Calculated properties

HSE06 hybrid DFT predicts that C on Si's site near the interface of nitrided SiO2 on the polar faces of 4H-SiC (nitrided SiO2/4H-SiC(000-1) interface 2 (C face), 5.6 Å into the a-SiO2, site coordinated by 4 O) (remark: one site in one model; shallow levels aren't counted) has a lowest-energy charge state throughout the 4H-SiC gap of 0.00 e.